DFT results

Formula & Space group & System & Method & Volume [Å³ per atom] \\
\hline
tetragonal Ba$_2$TiSnS$_6$ & P4mm & -1.6% biaxial strain in the (001) plane & SevenNet-0 (machine-learned potential) & 27 \\
tetragonal AuAl$_8$ & I4/mmm & +1.5% biaxial strain in the (100) plane & GGA-PBEsol & 16 \\
monoclinic CoNb$_2$Si$_2$ & C2/m & - & r²SCAN & 14 \\
Ti3Sn & Pm-3m & -1.6% biaxial strain in the (001) plane & vdW-DF2 & 19 \\